DFT results

Task: estimate the PBE result for Ni2SeS [P-3m1] ((4,4) superlattice).
Answer: atomic volume 14.5 Å3/atom